With r2SCAN with HSE06 band edges, we obtain for a sodium-for-calcium substitution in calcium fluoride CaF2 [Fm-3m, no. 225] (remark: further charges may be stable) a transition level above valence band (0/-1) of 2.61 eV and a transition level below conduction band (0/-1) of 6.84 eV.
With r2SCAN, we obtain for the (14-50) surface of CsBrF6 [R-3] (ending in 2 F (out of CsBrF6) over CsBrF4 (out of CsBrF6) and CsBrF6) a surface energy of 0.10 J/m².